Computed values

At the ωB97M-V//ωB97X-D3(BJ) level, the gas-phase dissociative electron attachment e⁻ + c-C4HF7 → c-C4F7 + H⁻ (parent molecule: heptafluorocyclobutane) (remark: not checked against measurements) shows a minimum energy thermochemically required for the reaction at 0 K of 3.43 eV.

According to r²SCAN-D4//ωB97X-D3(BJ), the gas-phase dissociative electron attachment e⁻ + AlMe(SMe) → Al(SMe) + CH3⁻ (remark: not checked against measurements) has a minimum energy thermochemically required for the reaction at 0 K of 1.98 eV.

At the PBE0-D3(BJ)//ωB97X-D3(BJ) level, the gas-phase reaction e + (AlF3)2 → e + AlF3⁺ + AlF3⁻ (remark: not checked against measurements) shows a minimum energy thermochemically required for the reaction at 0 K of 14.97 eV.

At the CCSD(T)//ωB97X-D3(BJ) level, the gas-phase dissociative electron attachment e⁻ + disilazane → SiH3NHSiH2⁻ + H (remark: not checked against measurements) shows a minimum energy thermochemically required for the reaction at 0 K of 2.49 eV.

At the PBE0-D3(BJ)//ωB97X-D3(BJ) level, the gas-phase ion-pair formation e⁻ + FeCpH(CO) → FeCp(CO)⁺ + H⁻ + e⁻ (remark: not checked against measurements; a ground state's spin is unsure) shows a minimum energy thermochemically required for the reaction at 0 K of 8.58 eV.

According to r²SCAN-D4//ωB97X-D3(BJ), the gas-phase ion-pair formation e⁻ + tBuCHO → (CH3)3CCO⁺ + H⁻ + e⁻ (parent molecule: 2,2-dimethylpropanal) (remark: not checked against measurements) has a minimum energy thermochemically required for the reaction at 0 K of 9.45 eV.

According to ωB97M-V//ωB97X-D3(BJ), the gas-phase dissociative electron attachment e⁻ + SiH3(NSi2H6) → SiH3 + NSi2H6⁻ (remark: not checked against measurements) has a minimum energy thermochemically required for the reaction at 0 K of 1.71 eV.

At the PBE0-D3(BJ)//ωB97X-D3(BJ) level, the gas-phase dissociative ionization e⁻ + ZnMeEt → ZnEt⁺ + CH3 + 2 e⁻ (remark: not checked against measurements) shows a minimum energy thermochemically required for the reaction at 0 K of 9.96 eV.

At the ωB97M-V//ωB97X-D3(BJ) level, the gas-phase dissociative electron attachment e⁻ + TiCl(OMe)3 → Ti(OMe)3⁻ + Cl (remark: not checked against measurements) shows a minimum energy thermochemically required for the reaction at 0 K of 4.10 eV.

According to PBE0-D3(BJ)//ωB97X-D3(BJ), the gas-phase EI fragmentation pathway BF2(OH2) + e⁻ → BF(OH2) + F⁺ + 2e⁻ (remark: not checked against measurements; a ligand is only loosely held, with no true bond) has a minimum energy thermochemically required for the reaction at 0 K of 22.67 eV.

At the ωB97M-V//ωB97X-D3(BJ) level, electron ionization of gaseous TiCl2(OH) with neutral loss of TiCl2 to leave OH⁺ and 2 free electrons (remark: not checked against measurements) shows a minimum energy thermochemically required for the reaction at 0 K of 17.84 eV.

According to CCSD(T)//ωB97X-D3(BJ), the gas-phase ion-pair process e⁻ + Al(SH)3 → Al(SH)2⁺ + SH⁻ + e⁻ (remark: not checked against measurements) has a minimum energy thermochemically required for the reaction at 0 K of 8.89 eV.